Simulation summary

MgGa6Al (space group P4/mmm) was studied in r2SCAN, where its mean Bader charge (Mg) equals 1.51 e, its mean Bader charge (Ga) equals -0.45 e and its mean Bader charge (Al) equals 1.18 e. Within r2SCAN, SrBiIn2O6 (space group R3) is found to have a mean Bader charge (Sr) of 1.63 e, a mean Bader charge (Bi) of 2.12 e, a mean Bader charge (In) of 1.94 e and a mean Bader charge (O) of -1.27 e. Within r2SCAN, Pt2Ag5Au4 (space group P2/m) is found to have a mean Bader charge (Pt) of -0.17 e, a mean Bader charge (Ag) of 0.20 e and a mean Bader charge (Au) of -0.16 e. Within r2SCAN, ZrMoN2 (space group Pnma) is found to have a mean Bader charge (Zr) of 2.15 e, a mean Bader charge (Mo) of 1.17 e and a mean Bader charge (N) of -1.66 e. PdSbO4 (space group Cmmm) was studied in r2SCAN, where its mean Bader charge (Pd) equals 1.41 e, its mean Bader charge (Sb) equals 2.98 e and its mean Bader charge (O) equals -1.10 e. AcPO4 (space group P21/c) was studied in r2SCAN, where its mean Bader charge (Ac) equals 2.43 e, its mean Bader charge (P) equals 3.87 e and its mean Bader charge (O) equals -1.58 e. Ca3AuO (space group Pm-3m) was studied in r2SCAN, where its mean Bader charge (Ca) equals 1.36 e, its mean Bader charge (Au) equals -2.51 e and its mean Bader charge (O) equals -1.56 e. Within r2SCAN+rVV10, Na4YNp3Se8 (space group R-3m) is found to have a mean Bader charge (Na) of 0.86 e, a mean Bader charge (Y) of 1.96 e, a mean Bader charge (Np) of 1.78 e and a mean Bader charge (Se) of -1.34 e. La4In3Ge (space group Pmm2) was studied in r2SCAN, where its mean Bader charge (La) equals 1.31 e, its mean Bader charge (In) equals -1.23 e and its mean Bader charge (Ge) equals -1.54 e. Within r2SCAN, Ca3Pd6Bi5 (space group Immm) is found to have a mean Bader charge (Ca) of 1.41 e, a mean Bader charge (Pd) of -0.57 e and a mean Bader charge (Bi) of -0.16 e. Lu5Ni19B6 (space group P6/mmm) was studied in r2SCAN, where its mean Bader charge (Lu) equals 1.67 e, its mean Bader charge (Ni) equals -0.33 e and its mean Bader charge (B) equals -0.35 e. Within r2SCAN+rVV10, C17H14N2O (space group P-1) is found to have a mean Bader charge (C) of 0.17 e, a mean Bader charge (H) of 0.06 e, a mean Bader charge (O) of -1.16 e and a mean Bader charge (N) of -1.34 e. C36H36N2O3Zn (space group C2) was studied in r2SCAN+rVV10, where its mean Bader charge (N) equals -1.27 e, its mean Bader charge (H) equals 0.04 e, its mean Bader charge (Zn) equals 1.29 e, its mean Bader charge (C) equals 0.10 e and its mean Bader charge (O) equals -1.20 e. Fr3AgF6 (space group C2/m) was studied in r2SCAN, where its mean Bader charge (Fr) equals 0.94 e, its mean Bader charge (Ag) equals 1.55 e and its mean Bader charge (F) equals -0.73 e. Within r2SCAN, AgH4F5 (space group I41/a) is found to have a mean Bader charge (Ag) of 0.85 e, a mean Bader charge (H) of 0.75 e and a mean Bader charge (F) of -0.77 e. Li2NiSn3O8 (space group R-3m) was studied in r2SCAN+U, where its mean Bader charge (Li) equals 0.91 e, its mean Bader charge (Ni) equals 1.29 e, its mean Bader charge (Sn) equals 2.51 e and its mean Bader charge (O) equals -1.33 e. Within r2SCAN, NiIrSi2 (space group Pmc21) is found to have a mean Bader charge (Ni) of -0.43 e, a mean Bader charge (Ir) of -1.37 e and a mean Bader charge (Si) of 0.90 e. Within r2SCAN, MnPd3Zn2 (space group Cmmm) is found to have a mean Bader charge (Mn) of 0.85 e, a mean Bader charge (Pd) of -0.57 e and a mean Bader charge (Zn) of 0.43 e. Within r2SCAN, Sr13Al6Si8O (space group C2/m) is found to have a mean Bader charge (Sr) of 1.36 e, a mean Bader charge (Al) of 0.49 e, a mean Bader charge (Si) of -2.38 e and a mean Bader charge (O) of -1.54 e. Within r2SCAN+rVV10, Co2Se (space group Cmcm) is found to have a mean Bader charge (Co) of 0.22 e and a mean Bader charge (Se) of -0.44 e. Mg6NiCu (space group Amm2) was studied in r2SCAN, where its mean Bader charge (Ni) equals -3.37 e and its mean Bader charge (Cu) equals -2.81 e. La2MgZn (space group P4/mmm) was studied in r2SCAN, where its mean Bader charge (La) equals 0.89 e, its mean Bader charge (Mg) equals -0.48 e and its mean Bader charge (Zn) equals -1.29 e. Sr5Cr3O12Cl (space group P63) was studied in r2SCAN+U, where its mean Bader charge (Sr) equals 1.66 e, its mean Bader charge (Cr) equals 2.07 e, its mean Bader charge (Cl) equals -0.83 e and its mean Bader charge (O) equals -1.14 e. Within r2SCAN, Nb2Zn3Al (space group R-3m) is found to have a mean Bader charge (Nb) of 0.58 e, a mean Bader charge (Zn) of -0.69 e and a mean Bader charge (Al) of 0.90 e.